First-principles data

According to r2SCAN+U, gamma-FeLiO2 has a volume of 8.9 Å³ per atom. At the r²SCAN level, ordered Sr0.5Ca0.5O (P4/mmm) shows a volume of 15.6 Å³ per atom. According to r2SCAN+rVV10, ordered AlAs0.5P0.5 (I-42d) has a volume of 21.5 Å³ per atom. According to r²SCAN, Ni6LiSi4 (P-6m2) has a volume of 11.9 Å³ per atom.